{"compound": "rhombohedral Mn6RuOs", "space_group": "R-3m", "method": "r2SCAN", "net magnetic moment μ [μ_B/atom]": 1.02}
{"compound": "monoclinic VWNi2B2", "space_group": "P21/m", "method": "PBE", "net magnetic moment μ [μ_B/atom]": 0.00}
{"compound": "monoclinic RbScHfO4", "space_group": "C2/m", "method": "HSE06", "net magnetic moment μ [μ_B/atom]": 0.00}
{"compound": "Li3Hg", "space_group": "I-43m", "method": "r2SCAN", "net magnetic moment μ [μ_B/atom]": 0.00}
{"compound": "monoclinic HgZnGeS4", "space_group": "Pc", "method": "HSE06", "net magnetic moment μ [μ_B/atom]": 0.00}
{"compound": "tetragonal Hf9Os8Pd2", "space_group": "I4/mmm", "method": "PBE", "net magnetic moment μ [μ_B/atom]": 0.00}
{"compound": "rhombohedral SrSnF6", "space_group": "R-3", "method": "r2SCAN+rVV10", "net magnetic moment μ [μ_B/atom]": 0.00}
{"compound": "rhombohedral Tl2Co3O8", "space_group": "R-3m", "method": "r2SCAN", "remark": "the magnetic order is undecided", "net magnetic moment μ [μ_B/atom]": 0.08}
{"compound": "monoclinic Mn3CrO8", "space_group": "C2/m", "method": "r2SCAN+U", "net magnetic moment μ [μ_B/atom]": 0.42}
{"compound": "AgMnCl3", "space_group": "Pm-3m", "method": "r2SCAN+U", "net magnetic moment μ [μ_B/atom]": 0.00}
{"compound": "monoclinic MnFe2B3", "space_group": "C2", "method": "r2SCAN", "net magnetic moment μ [μ_B/atom]": 1.05}
{"compound": "monoclinic Sr2BiOsO6", "space_group": "C2/m", "method": "r2SCAN", "net magnetic moment μ [μ_B/atom]": 0.00}
{"compound": "rhombohedral KCd4As3", "space_group": "R-3m", "method": "r2SCAN+rVV10", "net magnetic moment μ [μ_B/atom]": 0.00}
{"compound": "orthorhombic BiCdS2Cl", "space_group": "Pnma", "method": "r2SCAN+rVV10", "net magnetic moment μ [μ_B/atom]": 0.00}
{"compound": "trigonal Li2BO", "space_group": "P-3m1", "method": "PBE", "net magnetic moment μ [μ_B/atom]": 0.00}
{"compound": "orthorhombic CsNaTiO3", "space_group": "Cmcm", "method": "r2SCAN", "net magnetic moment μ [μ_B/atom]": 0.00}